First-principles data

Calculations on the reaction Ru(CH3)Cp(CO)2(g) + CH3OH(g) → Ru(s) + CpH(g) + HCHO(g) + 2 CO(g) + CH4(g) with ωB97M-V with measured sublimation enthalpies (remark: this method missed its lab check) yield a change in enthalpy on reaction, ΔH, at 298 K of 0.92 eV.